Calculated properties

NaAgH₂O₂ (Pma2), (010)-plane biaxial strain: -1.2% by DFT-PBEsol → strain energy Es 0.809 meV atom⁻¹, average in-plane stress (σxx + σyy)/2 (tensile > 0) -0.813 GPa
Cs2PbSnBr6 (P4/mmm), +1.2% biaxial strain in the (110) plane by DFT-PBE → strain energy Es 1.109 meV atom⁻¹, average in-plane stress (σxx + σyy)/2 (tensile > 0) 0.348 GPa
TiPtAl2 (Fm-3m), +1% uniaxial strain along [110], other dimensions held by EAM (force field) → strain energy Es 0.725 meV atom⁻¹, uniaxial stress (tension positive) 1.405 GPa
ordered In₀.₅Ga₀.₅P₀.₆₂₅As₀.₃₇₅ (Cm), [010] axis strained uniaxially by +1.6% by SevenNet-l3i5 (machine-learned potential) → strain energy Es 1.741 meV atom⁻¹, uniaxial stress (tension positive) 1.415 GPa
AlYO₃ (P3m1), (0001) plane strained biaxially by +2%, remaining dimensions unchanged by DFT-PBEsol → strain energy Es 10.79 meV atom⁻¹, average in-plane stress (σxx + σyy)/2 (tensile > 0) 7.245 GPa
scandium aluminate perovskite (Pnma), (001)-plane biaxial strain: +1.2% by PET-MAD-S 1.6 (machine-learned potential) → strain energy Es 3.513 meV atom⁻¹, average in-plane stress (σxx + σyy)/2 (tensile > 0) 4.959 GPa
CsPbBrCl₂ perovskite (P4/mmm), [001] axis strained uniaxially by +1.5% by PET-MAD-S 1.6 (machine-learned potential) → strain energy Es 1.211 meV atom⁻¹, uniaxial stress (tension positive) 0.672 GPa
B2 TiRu (Pm-3m), +3.6% biaxial strain in the (111) plane, other dimensions held by MACE-MPA-0 (machine-learned potential) → strain energy Es 52.06 meV atom⁻¹, average in-plane stress (σxx + σyy)/2 (tensile > 0) 14.24 GPa
HfSnO₄ (Cmmm), (001)-plane biaxial strain: -1% by DFT-PBEsol → strain energy Es 2.893 meV atom⁻¹, average in-plane stress (σxx + σyy)/2 (tensile > 0) -3.551 GPa
K₂AgBi (Cmcm), [100] axis strained uniaxially by -0.75% by PET-OMAD-S (machine-learned potential) → strain energy Es 0.195 meV atom⁻¹, uniaxial stress (tension positive) -0.247 GPa
LaYAl₂O₆ (I4̄2m), (100)-plane biaxial strain: +1% by PET-OMAD-S (machine-learned potential) → strain energy Es 2.532 meV atom⁻¹, average in-plane stress (σxx + σyy)/2 (tensile > 0) 3.801 GPa
CsLuS₂ (P6₃/mmc), (0001) plane strained biaxially by +3%, remaining dimensions unchanged by PET-OMAD-S+D3(BJ) (machine-learned potential) → strain energy Es 13.18 meV atom⁻¹, average in-plane stress (σxx + σyy)/2 (tensile > 0) 2.633 GPa